Simulation summary

DFT-HSE06 predicts that monoclinic K2Tl2Te2S (C2/m, No. 12) has a theoretical energy gap of 0.0 eV.
DFT-HSE06 predicts that monoclinic FeSbS (P21/c, No. 14) has a theoretical energy gap of 1.3 eV.
DFT-HSE06 predicts that tetragonal Cs2ZrI5Br (I4mm, No. 107) has a theoretical energy gap of 2.6 eV.
DFT-HSE06 predicts that monoclinic C13H19ClO3 (P21, No. 4) has a theoretical energy gap of 4.9 eV.